We ran RPBE ΔSCF on r2SCAN+rVV10 geometries on an O atom (in ClMoO2; bonded to Mo, and to 3 Co of the surface) of reacted MoO2Cl2 (split into ClMoO2 (on Co) and Cl (on Co)) on clean Co(0001) (adsorbed at an areal density of 1.19/nm²) (remark: not checked against measurements; other products may be lower) and found that its O 1s XPS chemical shift referenced to O bonded to Mo in the free MoO<sub>2</sub>Cl<sub>2</sub> molecule after addition of the adsorbate-free surface's work function is -2.92 eV.
When an O atom (of a hydroxyl; neighbours Ga at 1.93 Å (which has 5 O), In at 2.12 Å (5 O); H at 0.993 Å; 0.99 Å from the defect) at interstitial H (charge +1; as a hydroxyl; nearest metals Ga at 2.4 Å, In at 2.6 Å, In at 2.6 Å, In at 2.9 Å and In at 3.2 Å) in indium gallium oxide (amorphous, 1 In per 1 Ga) is calculated with r2SCAN ΔSCF (remark: a learned potential made the glass; without the cell's charged background, about 0.2 eV higher per unit of positive charge), the ΔBE(O 1s) relative to the O mean in the defect-free film is 1.67 eV.
When an O atom (bonded to O and Si of the surface) of reacted atomic O (turned into HO2 (with OH from the slab, on Si)) on α-quartz SiO2(0001) with 9.7 geminal silanols per nm² (coverage 0.70 per nm²) is calculated with r2SCAN ΔSCF on r2SCAN+rVV10 geometries (remark: not checked against measurements; other products may be lower; less sure, as electrons probably drifted into a level that the hole pulls down), the oxygen 1s core-electron binding energy shift (ΔCEBE) from O bonded to 2 H in gaseous H<sub>2</sub>O is -0.72 eV and the final-state contribution to the O 1s core-level shift relative to O bonded to 2 H in gas-phase H<sub>2</sub>O is -2.62 eV.
When an O atom (neighbours Ga at 1.86 Å (which has 4 O), Zn at 2.00 Å (5 O), Zn at 2.09 Å (4 O), In at 2.11 Å (5 O); 3.54 Å from the defect) at interstitial H (charge -1; as H on metal; nearest metals Zn at 1.8 Å, In at 1.9 Å, Zn at 2.5 Å, In at 3.4 Å and Zn at 3.5 Å) in amorphous InGaZnO4 (cooled at 3 K/ps) is calculated with HSE06 ΔSCF on r2SCAN geometries (remark: not checked against measurements; a learned potential made the glass; usually not the lowest form at this charge; includes a lasting rearrangement of the glass; without the cell's charged background, about 0.2 eV higher per unit of positive charge), the ΔBE(O 1s) relative to the O mean in the defect-free film is 0.77 eV.
When an O atom (in OH; bonded to H, and to Si of the surface) of reacted H2O2 (split into O (on Si), OH (on Si) and H2O (with OH from the slab, with no bond to the surface)) on Si<sub>0.5</sub>Ge<sub>0.5</sub>(100) with Si–OH and Ge–H on every dimer, alternating sides along the dimer row (adsorbed at an areal density of 0.82/nm²) is calculated with r2SCAN ΔSCF on r2SCAN+rVV10 geometries (remark: not checked against measurements; one random arrangement of the alloy; other products may be lower), the O 1s binding energy shift relative to the O atom bonded to H and O in gas-phase H<sub>2</sub>O<sub>2</sub> is -4.24 eV, the initial-state part of the O 1s shift (relative to O bonded to H and O in gaseous H2O2) is -1.51 eV and the final-state (screening) part of the O 1s shift (relative to O bonded to H and O in gaseous H2O2) is -2.73 eV.
When substitutional Pd on the Zr site (Pd<sub>Zr</sub>) in monoclinic zirconium dioxide (charge -2, atom: O with 1 Pd at 1.97 Å and 2 Zr at 2.00 to 2.15 Å, 2.0 Å from the defect) is calculated with PBEsol ΔSCF on r2SCAN geometries (remark: such values missed their lab check), the O 1s core-level shift relative to the same site in the perfect crystal is -0.33 eV and the O 1s core-level binding energy shift relative to the average over O sites in the perfect crystal is -0.55 eV.
We ran HSE06 ΔSCF on an O atom (bonded to 2 Al at 1.70 to 1.81 Å with an angle of 156°; 4.7 Å from the defect's centre; 3.7 Å into the amorphous Al2O3 from the interface) at an O vacancy (charge 0; 5.2 Å into the amorphous Al2O3 from the interface) in a stack of amorphous Al2O3 on amorphous InGa3Zn2O8 (remark: atoms' shifts narrowly missed their lab check; one small model of the interface; includes this model's interface dipole) and found that its O 1s CLS vs. mean BE inside defect-free a-InGa<sub>3</sub>Zn<sub>2</sub>O<sub>8</sub> is -1.37 eV.
We ran r2SCAN ΔSCF on an O atom (neighbours In at 2.15 Å (which has 3 O), In at 2.17 Å (5 O), In at 2.19 Å (5 O), In at 2.37 Å (6 O); 2.45 Å from the defect) at an O vacancy (charge 0; the missing O was bonded to 3 In; nearest metals In at 1.5 Å, In at 1.9 Å, In at 2.6 Å, In at 3.0 Å and In at 3.5 Å) in amorphous oxide with a metal composition of In:Ga:Zn = 10:1:1 (remark: not checked against measurements; a learned potential made the glass) and found that its ΔBE(O 1s) relative to the O mean in the defect-free film is 0.10 eV.
When an O atom (of a hydroxyl; neighbours In at 2.13 Å (which has 6 O), In at 2.15 Å (4 O), In at 2.31 Å (5 O); H at 0.992 Å; 0.99 Å from the defect) at interstitial H (charge -1; as a hydroxyl; nearest metals Ga at 2.4 Å, In at 2.4 Å, In at 2.7 Å, Ga at 2.9 Å and In at 2.9 Å) in amorphous oxide with a metal composition of In:Ga:Zn = 5:1:3 is calculated with LAK ΔSCF on r2SCAN geometries (remark: a learned potential made the glass; the structure isn't a minimum in HSE06; metals trap two of the electrons, and in HSE06 such forms are almost never as stable as charge +1; includes a lasting rearrangement of the glass; without the cell's charged background, about 0.2 eV higher per unit of positive charge), the ΔBE(O 1s) relative to the O mean in the defect-free film is 1.73 eV.
We ran r2SCAN ΔSCF on an O atom (of a hydroxyl; neighbours Ga at 1.92 Å (which has 4 O), Ga at 2.06 Å (5 O); H at 0.981 Å; 0.98 Å from the defect) at interstitial H (charge -1; as a hydroxyl; nearest metals Ga at 2.4 Å, Ga at 2.5 Å, Ga at 2.5 Å, Ga at 2.6 Å and Ga at 2.9 Å) in amorphous Ga<sub>2</sub>O<sub>3</sub> (a-Ga<sub>2</sub>O<sub>3</sub>) (remark: a learned potential made the glass; metals trap two of the electrons, and in HSE06 such forms are almost never as stable as charge +1; without the cell's charged background, about 0.2 eV higher per unit of positive charge) and found that its ΔBE(O 1s) relative to the O mean in the defect-free film is 1.24 eV.
When an O atom (neighbours Ga at 1.79 Å (which has 4 O), Ga at 1.88 Å (4 O), Ga at 1.91 Å (5 O)) in gallium zinc oxide (amorphous, 5 Ga per 1 Zn) (defect-free, melt-quenched sample 2) is calculated with r2SCAN ΔSCF (remark: not checked against measurements; a learned potential made the glass), the ΔBE(O 1s) relative to the O mean in the defect-free film is 0.82 eV.
We ran r2SCAN ΔSCF on a complex of substitutional Ge on the Al site and an O monovacancy (Ge<sub>Al</sub>–V<sub>O</sub>) in sapphire (aluminum oxide) (charge +1, atom: O with 3 Al at 1.87 to 1.98 Å and 1 Ge at 1.91 Å, 1.9 Å from the defect) (remark: such values missed their lab check) and found that its O 1s core-level binding energy shift from the defect-free crystal is 0.41 eV, its initial-state component of the oxygen 1s XPS chemical shift, referenced to the defect-free host is 0.89 eV and its final-state contribution to the O 1s core-level shift relative to the perfect crystal is -0.48 eV.
We ran HSE06 ΔSCF on r2SCAN geometries on a complex of substitutional S on the O site and a Zn monovacancy (S<sub>O</sub>–V<sub>Zn</sub>) in zincite (zinc(II) oxide) (charge 0, atom: O with 1 S at 1.76 Å and 3 Zn at 2.07 to 2.18 Å, 1.7 Å from the defect) (remark: such values missed their lab check) and found that its O 1s core-level binding energy shift from the defect-free crystal is 1.52 eV.
We ran LAK ΔSCF on r2SCAN geometries on an O atom (neighbours Ga at 1.87 Å (which has 5 O), Zn at 1.97 Å (4 O), In at 2.23 Å (5 O), In at 2.31 Å (6 O); 2.96 Å from the defect) at an O vacancy (charge 0; the missing O was bonded to 2 In and 2 Zn; nearest metals Zn at 1.6 Å, Zn at 1.7 Å, In at 1.9 Å, In at 2.6 Å and Ga at 3.4 Å) in amorphous In-Ga-Zn oxide (In:Ga:Zn = 2:1:2) (remark: not checked against measurements; a learned potential made the glass) and found that its ΔBE(O 1s) relative to the O mean in the defect-free film is 0.01 eV.
We ran HSE06 ΔSCF on r2SCAN geometries on an O atom (neighbours Zn at 1.95 Å (which has 4 O), Zn at 1.95 Å (4 O), Ga at 2.08 Å (4 O), Zn at 2.11 Å (5 O); 3.87 Å from the defect) at an O vacancy holding one H (charge -1; as H on metal; the missing O was bonded to 1 Ga and 3 Zn; nearest metals Zn at 1.4 Å, Zn at 1.9 Å, Zn at 2.0 Å, Ga at 2.3 Å and Zn at 3.3 Å) in gallium zinc oxide (amorphous, 1 Ga per 5 Zn) (remark: not checked against measurements; a learned potential made the glass; it may ionize in a larger cell; metals trap two of the electrons, and in HSE06 such forms are almost never as stable as charge +1; without the cell's charged background, about 0.2 eV higher per unit of positive charge) and found that its ΔBE(O 1s) relative to the O mean in the defect-free film is -1.22 eV.
We ran r2SCAN ΔSCF on HSE06 geometries on an O atom (bonded to 2 Si at 1.62 to 1.64 Å with an angle of 140°; 2.6 Å from the defect's centre; 5.1 Å into the amorphous SiO2 from the interface) at an O vacancy (charge 0; 5.6 Å into the amorphous SiO2 from the interface) in a stack of SiO<sub>2</sub> on (111) silicon (remark: atoms' shifts narrowly missed their lab check; one small model of the interface) and found that its O 1s CLS vs. mean BE inside defect-free a-SiO<sub>2</sub> is -0.56 eV.
When an O atom (bonded to C; one of 6 alike) of intact adsorbed dicobalt hexacarbonyl tert-butylacetylene on Ir(111), with a quarter layer of O in fcc hollows (2×2) (coverage 0.98 per nm²) is calculated with PBEsol ΔSCF on r2SCAN+rVV10 geometries (remark: not checked against measurements; at best metastable, as a reacted form is lower; a charge-transfer final state, so the main line may lie higher), the core-level O 1s binding-energy shift (relative to O bonded to C in gaseous CCTBA, after adding the adsorbate-free surface's work function) is -0.56 eV.
When an added O atom (bonded to 2 Si at 1.61 to 1.62 Å with an angle of 136°; 0.3 Å into the Si0.75Ge0.25 from the interface) at interstitial O (charge 0; 0.3 Å into the Si0.75Ge0.25 from the interface) in a stack of SiO<sub>2</sub> on strained Si<sub>0.75</sub>Ge<sub>0.25</sub>(110) lattice-matched in plane to Si is calculated with r2SCAN ΔSCF on HSE06 geometries (remark: atoms' shifts narrowly missed their lab check; one small model of the interface; includes this model's interface dipole), the O 1s CLS vs. mean BE inside defect-free a-SiO<sub>2</sub> is -1.16 eV.
When a complex of an interstitial N atom and an interstitial O atom (N<sub>i</sub>–O<sub>i</sub>) in 4H-silicon carbide (4H polytype, charge -1, on the C site with 4 Si at 1.88 to 1.90 Å, atom: O with 1 C at 1.44 Å and 3 Si at 1.84 to 2.00 Å, part of the defect) is calculated with PBEsol ΔSCF on r2SCAN geometries (remark: such values missed their lab check), the O 1s core-level binding energy shift relative to substitutional O on the C site in charge state +2 is -3.06 eV.
When an O atom (neighbours Zn at 1.92 Å (which has 4 O), Ga at 1.95 Å (5 O), In at 2.19 Å (5 O), In at 2.22 Å (6 O)) in amorphous In-Ga-Zn oxide (In:Ga:Zn = 1:2:1) (defect-free, quenched sample 3) is calculated with r2SCAN ΔSCF (remark: not checked against measurements; a learned potential made the glass), the ΔBE(O 1s) relative to the O mean in the defect-free film is -0.36 eV.
We ran r2SCAN ΔSCF on an O atom (bonded to 1 Ti at 1.70 Å and 1 Al at 1.84 Å with an angle of 172°; 1.9 Å into the amorphous Al2O3 from the electrode's outer plane) in a stack of amorphous Al<sub>2</sub>O<sub>3</sub> layer between (001)-oriented TiN electrodes with an additional 5.2 oxygen atoms per square nanometre (remark: atoms' shifts narrowly missed their lab check; one small model of the interface; the stack has a lower, rebuilt form; the shift's zero is unsure by a few tenths of an eV) and found that its oxygen 1s binding energy minus its average over the amorphous Al<sub>2</sub>O<sub>3</sub> region 3 to 5.5 Å away from the metal is -1.41 eV.
When an O atom (bonded to 1 Si at 1.65 Å, 1 Zr at 2.25 Å and 1 Hf at 2.35 Å; 0.9 Å into the amorphous Hf0.5Zr0.5O2 from the interface) in a stack of a-Hf<sub>0.5</sub>Zr<sub>0.5</sub>O<sub>2</sub> on a-SiO<sub>2</sub> is calculated with r2SCAN ΔSCF on HSE06 geometries (remark: atoms' shifts narrowly missed their lab check; one small model of the interface), the O 1s XPS peak shift towards higher binding energy from the average position inside the amorphous Hf<sub>0.5</sub>Zr<sub>0.5</sub>O<sub>2</sub> is 0.92 eV.
We ran r2SCAN ΔSCF on HSE06 geometries on an O atom (bonded to 2 Si at 1.59 to 1.76 Å with an angle of 162°; 2.2 Å from the defect's centre; 2.5 Å into the amorphous Si4O5N2 from the interface) at interstitial H (charge -1; 4.2 Å into the amorphous Si4O5N2 from the interface) in a stack of Si<sub>4</sub>O<sub>5</sub>N<sub>2</sub> on (001) silicon (remark: atoms' shifts narrowly missed their lab check; one small model of the interface) and found that its O 1s CLS vs. mean BE inside defect-free a-Si<sub>4</sub>O<sub>5</sub>N<sub>2</sub> is -1.76 eV.
We ran PBEsol ΔSCF on r2SCAN+rVV10 geometries on an O atom (in C5H7O; bonded to C, and to Si of the surface) of reacted acetylacetone (enol) (split into C5H7O (on Si) and OH (on Si)) on bare Si(100) slab with p(2×2) dimer buckling (adsorbed at an areal density of 0.85/nm²) (remark: not checked against measurements; other products may be lower; less sure, as electrons probably drifted into a level that the hole pulls down) and found that its O 1s binding energy minus that of O bonded to C in gaseous acetylacetone is 0.35 eV.
When an O atom (neighbours Zn at 1.94 Å (which has 4 O), Zn at 2.02 Å (4 O), In at 2.05 Å (5 O); 2.37 Å from the defect) at interstitial H (charge -1; as H on metal; nearest metals Zn at 1.6 Å, Zn at 1.9 Å, Zn at 2.1 Å, Zn at 2.3 Å and Zn at 3.0 Å) in amorphous oxide with a metal composition of In:Ga:Zn = 2:1:3 is calculated with r2SCAN ΔSCF (remark: not checked against measurements; a learned potential made the glass; usually not the lowest form at this charge; without the cell's charged background, about 0.2 eV higher per unit of positive charge), the ΔBE(O 1s) relative to the O mean in the defect-free film is -0.55 eV.
We ran r2SCAN ΔSCF on r2SCAN+rVV10 geometries on an O atom (bonded to H and O, and to Al of the surface) of intact adsorbed H2O2 on clean AlN(10-10) surface (adsorbed at an areal density of 1.08/nm²) (remark: not checked against measurements; at best metastable, as a reacted form is lower; less sure, as electrons probably drifted into a level that the hole pulls down) and found that its O 1s binding energy shift relative to the O atom bonded to H and O in gas-phase H<sub>2</sub>O<sub>2</sub> is -1.05 eV and its final-state (screening) part of the O 1s shift (relative to O bonded to H and O in gaseous H2O2) is -2.71 eV.
When an O atom (in C2F3O2; bonded to C; accepting 2 H bonds from O) of the adsorbed product of the step OH* + CF3COOH → O2CCF3* + H2O on hydroxylated (111) surface of MgO with a bridging OH coverage of 13.1 nm⁻² (adsorbed at an areal density of 1.09/nm²) is calculated with HSE06 ΔSCF on r2SCAN+rVV10 geometries (remark: not checked against measurements; the product may have lower forms; less sure, as electrons probably drifted into a level that the hole pulls down), the O 1s binding energy shift relative to O bonded to C in gas-phase CF<sub>3</sub>COOH is -4.11 eV.
When an O atom (neighbours Ga at 1.81 Å (which has 4 O), Ga at 1.84 Å (4 O), Ga at 1.90 Å (5 O)) in amorphous Ga-Zn oxide (Ga:Zn = 2:1) (defect-free, quenched sample 1) is calculated with r2SCAN ΔSCF (remark: not checked against measurements; a learned potential made the glass), the ΔBE(O 1s) relative to the O mean in the defect-free film is 0.33 eV.
We ran LAK ΔSCF on r2SCAN geometries on an O atom (bonded to 3 Hf at 2.11 to 2.53 Å and 1 Ta at 2.23 Å; 2.2 Å into the monoclinic HfO2(001) from the electrode's outer plane) in a stack of m-HfO<sub>2</sub>(001) between two TaN(001) contacts (remark: atoms' shifts narrowly missed their lab check; one small model of the interface; the stack has a lower, rebuilt form; the shift's zero is unsure by a few tenths of an eV) and found that its core-level shift (CLS) of O 1s from its mean binding energy in (001)-oriented monoclinic HfO<sub>2</sub> between 3 and 5.5 Å from the metal is 0.29 eV.
When an O atom (neighbours Zn at 2.00 Å (which has 4 O), Zn at 2.02 Å (4 O), Zn at 2.09 Å (4 O), In at 2.20 Å (6 O); 3.44 Å from the defect) at an O vacancy (charge 0; the missing O was bonded to 1 In and 3 Zn; nearest metals In at 1.7 Å, Zn at 1.7 Å, Zn at 1.7 Å, Zn at 2.6 Å and Zn at 3.3 Å) in indium zinc oxide (amorphous, 1 In per 1 Zn) is calculated with LAK ΔSCF on r2SCAN geometries (remark: not checked against measurements; a learned potential made the glass), the ΔBE(O 1s) relative to the O mean in the defect-free film is 0.15 eV.
When an added O atom (bonded to 3 Hf at 2.10 to 2.20 Å and 1 Ti at 2.16 Å; 2.1 Å into the monoclinic HfO2(010) from the electrode's outer plane) at interstitial O (2.1 Å into the monoclinic HfO2(010) from the electrode's outer plane) in a stack of metal-insulator-metal stack of monoclinic (010) HfO<sub>2</sub> with (001) TiN electrodes is calculated with LAK ΔSCF on r2SCAN geometries (remark: atoms' shifts narrowly missed their lab check; one small model of the interface; the stack has a lower, rebuilt form; includes a wider rearrangement of the stack; atoms move off their sites; the shift's zero is unsure by a few tenths of an eV), the ΔE<sub>B</sub>(O 1s) with respect to the mean E<sub>B</sub> 3 to 5.5 Å from the metal in monoclinic HfO<sub>2</sub>(010) without the defect is 0.20 eV.
When an O atom (bonded to H and C, and to Ti of the surface) of intact adsorbed EtOH on pristine (001) facet of C54-type TiSi<sub>2</sub> (adsorbed at an areal density of 0.64/nm²) is calculated with PBEsol ΔSCF on r2SCAN+rVV10 geometries (remark: not checked against measurements; the thin slab distorts; the surface is metastable, as it has a lower form), the core-level O 1s binding-energy shift (relative to O bonded to H and C in gaseous EtOH, after adding the adsorbate-free surface's work function) is -0.89 eV.